DFT results

HSE06-D3(BJ)//r2SCAN+rVV10 with a ωB97M-V cluster correction run on Si(100)-(2×1), with one H on each dimer atom, etch step (*Si)2(*SiH)Si• + HCl(g) → (*Si)2(*SiH)SiCl + H(g) (the dangling bond taking Cl from HCl), 1.18 nm² cell (remark: not checked against measurements) finished: adsorption energy before reaction (negative if bound) = -0.18 eV, reaction energy (from the separated reactants to the separated products) = 0.24 eV, reaction energy (from the separated reactants to the adsorbed products, before desorption) = 0.27 eV, desorption energy of the gaseous product = -0.04 eV
DD-RSH-CAM run on tetragonal perovskite BTO, Rh substitutional on Ba (Rh_Ba) (remark: the perfect host is probably unstable at 0 K; less sure for a partly filled d or f shell) finished: transition level above valence band (+3/+2) = 0.77 eV, transition level below conduction band (+3/+2) = 3.55 eV, transition level above valence band (+2/+1) = 1.12 eV, transition level below conduction band (+2/+1) = 3.19 eV, transition level above valence band (+1/0) = 2.19 eV, transition level below conduction band (+1/0) = 2.13 eV
HISS run on a regular Hf-O bond near the interface of amorphous HfO2 on monolayer MoS2, 1.6 Å into the amorphous HfO2 from interface 1, total charge 0, reaction: Hf-O + H2 → Hf-H + H-O (remark: one path at one site in one model; not checked against measurements) finished: energy of the initial state relative to the neutral site alone and H2 in the gas = 0.69 eV, energy of the transition state relative to the neutral site alone and H2 in the gas = 1.28 eV, energy of the final state relative to the neutral site alone and H2 in the gas = 0.95 eV
LDA run on strontium and hafnium co-doped zinc blende GaN, 12.5 at.% Sr and 12.5 at.% Hf on the cation sublattice, σ = 0, single SQS configuration, Ga₃₆Sr₆Hf₆N₄₈ (remark: not checked against measurements) finished: lattice constant a = 4.629 Å
r²SCAN run on thallium-doped Si₃Ge (P-4m2) containing 3.8×10²⁰ cm⁻³ of substitutional Tl_Ge (3.12% of that sublattice), periodically doped ordered alloy, neutral impurities, r2SCAN cell parameters from before doping, excluding SOC (remark: not checked against measurements) finished: shift of the valence band edge on doping (aligned at the host's cores) = 0.159 eV, spectral weight kept by the valence band edge = 78 %, share of the valence band edge on Tl = 7.8 %, shift of the conduction band edge on doping (aligned at the host's cores) = 0.016 eV, spectral weight kept by the conduction band edge = 99 %, share of the conduction band edge on Tl = 1.2 %
r2SCAN+rVV10//rev-vdW-DF2 run on the reaction Si3H8* → SiH3SiH2* + SiH3* on Si-terminated C54-TiSi2(111) precovered with 3.7 N(CH3)2 per nm², 1.36 nm² cell (remark: the same calculation in rev-vdW-DF2 missed its lab check on clean surfaces' barriers; an adsorbed state may be short-lived; it may split as it lands; the layer rearranges into a higher form than its reference, and a lower one may exist; a lower path, on which other bonds change too, may exist) finished: activation barrier from the adsorbed reactant = 1.40 eV
harmonic transition-state theory on optB88-vdW//rev-vdW-DF2 run on reaction Rh(cod)(Cp)* + O* → Rh(cyclo[CCH2CH2CHCHCH2CH2CH])(Cp)* + OH* on Rh(211) precovered with 7.9 O per nm², 1.78 nm² cell, cod: 1,5-cyclooctadiene (remark: the same calculation in rev-vdW-DF2 missed its lab check on clean surfaces' barriers; the surface itself rearranges; the layer rearranges into a higher form than its reference, and a lower one may exist; an adsorbate's ring lies on the surface, and has nearly left its metal; the barrier may be too high, as the path starts above the reactants' lowest state; may be too fast, as any rise to the separated fragments isn't counted) finished: log10 of the forward rate constant in s⁻¹ (200 °C, per site at unit coverages) = 1.6, log10 of the forward rate constant in s⁻¹ (300 °C, per site at unit coverages) = 3.7, log10 of the forward rate constant in s⁻¹ (400 °C, per site at unit coverages) = 5.2
r2SCAN on r2SCAN+rVV10 geometries run on clean (110) surface of GaAs, surface Ga atom (bonded to 3 As, and to N of the adsorbate; 0.4 Å below the adsorbate-free surface's top heavy atom) beside the adsorbed product of the step N2H4 → NHNH2* + H* (N2H4 dissociates at a bond to H), adsorption density 0.74 nm⁻² (remark: the product may have lower forms) finished: Bader charge of Ga (ground state) = 0.83 e, Bader charge of Ga (with the core hole, counting its charge) = 0.79 e
LAK + defect scattering theory run on Mo₃Al₈ (space group C2/m), Mo monovacancy complexed with the N interstitial (V_Mo–Nᵢ), V_Mo(4i), β = 101° (remark: not checked against measurements; only the initial slope, as a whole at.% may add far less; may not be converged with the cell's size) finished: residual resistivity in the dilute limit (averaged over directions) = 4430 μΩ cm per at.%
PBEsol on HSE06 geometries run on zinc blende gallium phosphide, Ga monovacancy complexed with a Te substitutional on P (V_Ga–Te_P), charge -1, spin 1/2, about Cs symmetry, nucleus: P with 4 Ga at 2.36 to 2.38 Å, 3.79 Å from the atom with the most spin finished: net spin on the atom (in its Voronoi cell) = 0.037 electrons
PBEsol run on bare Ir(111), band of the antisymmetric C-H stretch of CH3 bonded to Al (2 modes per cell) at the reacting site before the step Cl* + AlMe2* → AlMe2Cl (earlier: AlMe2Cl monomer dissociates at its bond to Cl), 1.0 nm² cell (remark: not checked against measurements) finished: infrared intensity (per cell, field normal to the surface) = 0.1 km/mol
optB86b-vdW on r2SCAN geometries run on CoSi₂ (cobalt disilicide) (space group Fm3̄m), Bi substitutional on Co (Bi_Co) (remark: not checked against measurements) finished: solution energy (against bulk Bi and bulk Co) = 5.18 eV
HISS run on interstitial O near the interface of Al2O3 on cation-terminated In0.5Ga0.5As(001), 6.0 Å into the In0.5Ga0.5As from interface 2, the lower cation-terminated (001) face of In0.5Ga0.5As against Al2O3, bonded to 1 As + 1 Ga + 1 In at charge +2, bonded to 2 Ga + 2 In at charge -2 (remark: one site in one model; its depth differs with its charge; the same calculation in HSE06 missed its lab check) finished: effective correlation energy U (charge +1) = -0.40 eV
HSE06-D3(BJ)//r2SCAN+rVV10 run on β-Si₃N₄(0001) with 6.0 NH and 6.0 Si-H per nm², etch step (*N)2(*NH)SiH + HF(g) + HF(g) → (*N)2(*NH)SiF + HF(g) + H2(g) (HF replacing H, with a second HF as the proton's relay), periodic slab with a lateral area of 1.50 nm² finished: calculated gap of the thin slab with its surface states (before the step) = 4.91 eV, highest occupied level of the slab (before the step, relative to vacuum) = -5.74 eV, lowest unoccupied level of the slab (before the step, relative to vacuum) = -0.83 eV, calculated gap of the thin slab with its surface states (at the transition state) = 4.98 eV, calculated gap of the thin slab with its surface states (after the step, with any gaseous product gone) = 4.94 eV, highest occupied level of the slab (after the step, with any gaseous product gone, relative to vacuum) = -5.87 eV
r²SCAN run on AuAl₂ (purple plague) (space group Fm3̄m), CaF2-type, under pure shear stress on (001) along [110] finished: stiffness of the softest long-wavelength acoustic wave (at 7% shear strain) = 18.9 GPa, stiffness of the softest long-wavelength acoustic wave (at 10.5% shear strain) = 13.0 GPa
RPBE at r2SCAN's lattice run on 4H-SiC (space group P63mc), C on Si's site next to Cl on C's site, 4H polytype, charge 0, Cs symmetry finished: mean distance from C to 3 C neighbours (for the defect's C) = 1.594 Å
rev-vdW-DF2 run on clean Pd(111) single-crystal surface, ordered monolayer of the phosphonic acid C10H6F17O3P (R-PO(OH)2 → RPO3H* + ½ H2, R = 1H,1H,2H,2H-perfluorodecyl), coverage 3.81 molecules nm⁻², 1 per surface cell (remark: this kind of calculation missed its lab check; r2SCAN+rVV10's magnetism here may be an artefact; such tilts were far too large) finished: tilt of the tails from the surface normal = 29 degrees
ωB97M-V//ωB97X-D3(BJ) run on gaseous Hf(OMe)4(PMe3), name: tetramethoxo(trimethylphosphine)hafnium finished: change in the cation's energy on relaxing from the neutral's geometry = -1.21 eV
PBE0-D3(BJ)//ωB97X-D3(BJ) run on the gas-phase protolysis ZrCl2F2 + HF → ZrClF3 + HCl (remark: the same calculation in ωB97M-V missed its lab check on activation energies) finished: activation enthalpy at 298 K (from separated reactants, singlet path) = -9.7 kJ/mol
LDA run on perovskite BaTiO₃:Bi,Sc (1 Bi_Ba + 1 Sc_Ti per 8 f.u.), single quasirandom supercell, fully relaxed at zero pressure, R3m phase, pseudocubic lattice parameters a ≤ b ≤ c (remark: not checked against measurements; the cell is polar, so this may be a frozen ferroelectric's response; includes local shifts around the defects) finished: ionic polarization from formal charges = 26.0 μC/cm²
B2GP-PLYP-D3(BJ)//ωB97X-D3(BJ) run on gas-phase dissociative ionization e⁻ + MnCp(CO)2(N2) → MnCp(CO)2⁺ + N2 + 2 e⁻ (remark: this method's mean absolute error is over its lab check's limit; a ground state's spin is unsure) finished: thermochemical threshold energy at 0 K = 8.85 eV
r2SCAN-D4//rev-vdW-DF2 run on solid Fe(C7H3N2)(C5H5) (C7H3N2 has SMILES N#CC1=CC=CC1=C=[N-]), P21/m molecular crystal with 2 formula units in the primitive unit cell (remark: the same calculation in rev-vdW-DF2 missed its lab check on differences between like compounds) finished: static sublimation energy (no vibrations) = 111.9 kJ/mol, sublimation enthalpy at 298 K = 106.2 kJ/mol, D4 dispersion part of the static sublimation energy = 55.0 kJ/mol
rev-vdW-DF2 run on bare (100) surface of TiN, ordered monolayer of the thiol C7H8S (R-SH → RS* + ½ H2, R = benzyl), coverage 3.2 molecules nm⁻², 2 per surface cell (remark: not checked against measurements) finished: reaction energy per molecule (from the uncoated surface and the gas, negative if favourable) = -1.56 eV, reaction energy per area (from the uncoated surface and the gas, negative if favourable) = -5.0 eV/nm², work function of the uncoated surface = 3.18 eV
r2SCAN+rVV10//rev-vdW-DF2 run on dissociation of adsorbed Ru(acac)2(CO)₂ into Ru(CH₃C(O)CHC(CH₂)O)(acac)(CO)₂* and H* over Ru(0001) at a precoverage of 5.0 CH₃ per nm², 1.59 nm² cell, acac: acetylacetonate (remark: the same calculation in rev-vdW-DF2 missed its lab check on clean surfaces' barriers) finished: activation barrier from the adsorbed reactant = 0.03 eV, energy of the transition state less that on the clean surface, both relative to the gas = 1.63 eV
ωB97M-V//r2SCAN+rVV10 run on Ru(EtCp)2 adsorbed on hydroxylated hexagonal La2O3(0001), with 10.0 OH per nm², molecular adsorption, coverage 0.83 nm⁻² (remark: not checked against measurements; one of several forms of this termination; the surface is metastable, as it has a lower form) finished: adsorption energy (negative if bound) = -1.08 eV
harmonic transition-state theory on optB88-vdW//rev-vdW-DF2 run on CH₃CH₂I(a) → C₂H₅(a) + I(a) on the Pt(111) facet (remark: the same calculation in rev-vdW-DF2 missed its lab check on barriers; further bonds break past the saddle) finished: log10 of the forward rate constant in s⁻¹ (200 °C) = 10.6, log10 of the forward rate constant in s⁻¹ (300 °C) = 11.0, log10 of the forward rate constant in s⁻¹ (400 °C) = 11.2, log10 of the backward rate constant in s⁻¹ (300 °C, per site at unit coverages) = 1.1, log10 of the reaction probability per collision from the gas (300 °C) = 0.0
r²SCAN run on phosphorus interstitial in amorphous Ru₇₀Ta₃₀, geometry-optimized from the largest cavities, site average (remark: a learned potential made the glass) finished: Bader charge of P (at the easiest hop's saddle) = -0.54 e, Bader volume of P (at the easiest hop's saddle) = 13.6 Å³, magnetic moment of P (at the easiest hop's saddle) = 0 μB, distance from P to its nearest atom (at the easiest hop's saddle) = 2.25 Å
harmonic transition-state theory on optB88-vdW//rev-vdW-DF2 run on loss of one F atom from adsorbed MoF₆ to the surface, forming MoF₅* and F*, on Si-terminated Mo₅Si₃(110) (remark: the same calculation in rev-vdW-DF2 missed its lab check on barriers; the saddle is mainly another motion than the bond's breaking; further bonds break past the saddle) finished: log10 of the forward rate constant in s⁻¹ (200 °C) = 7.8, log10 of the forward rate constant in s⁻¹ (300 °C) = 8.6, log10 of the forward rate constant in s⁻¹ (400 °C) = 9.2, log10 of the backward rate constant in s⁻¹ (300 °C, per site at unit coverages) = -1.7, log10 of the reaction probability per collision from the gas (300 °C) = 0.0
r²SCAN run on a-InGaO (In:Ga = 1:5), O atom (bonded to 1 In and 3 Ga; 3.78 Å from the defect) at interstitial H (charge +1; as a hydroxyl; nearest metals Ga at 2.4 Å, Ga at 2.5 Å, Ga at 2.7 Å, Ga at 2.7 Å and In at 3.5 Å) (remark: not checked against measurements; a learned potential made the glass; includes a lasting rearrangement of the glass; without the cell's charged background, about 0.2 eV higher per unit of positive charge; with the core hole its sign may differ) finished: initial-state O 1s binding-energy shift (relative to its element's mean in the defect-free film) = 0.46 eV, initial-state O 1s binding-energy shift (relative to the same atom without the defect) = 0.05 eV
r²SCAN run on zinc blende gallium antimonide, Sb monovacancy complexed with a Si substitutional on Sb (V_Sb–Si_Sb), charge 0, C1 symmetry, local vibrational mode: the 2nd highest of 3 finished: isotope shift of the harmonic wavenumber (³⁰Si in place of ²⁸Si at the defect's Si) = -9.7 cm-1
r2SCAN ΔSCF on HSE06 geometries run on non-crystalline SiO₂ layer over a non-crystalline InGaZnO₄ underlayer, Zn atom (bonded to 4 O at 1.88 to 2.08 Å; 2.0 Å from the defect's centre; 1.1 Å into the amorphous InGaZnO4 from the interface) at an O vacancy (charge +2; 2.2 Å into the amorphous InGaZnO4 from the interface) in a stack (remark: atoms' shifts narrowly missed their lab check; one small model of the interface; includes a wider rearrangement of the stack; an unsure alignment; the defect has rebonded away from its first site) finished: core-level Zn 2p binding-energy shift (relative to the mean line inside the amorphous InGaZnO4 without the defect) = -0.02 eV
RPBE//rev-vdW-DF2 run on CH₃CHOH* on C₆H₆-precovered Mo(110), 1.7 C₆H₆ nm⁻², simulation cell of 1.75 nm² in the surface plane (remark: the same calculation in rev-vdW-DF2 missed its lab check on clean surfaces; the clean surface's cell may differ in width) finished: change in adsorption energy from the clean surface (positive if weaker) = 0.50 eV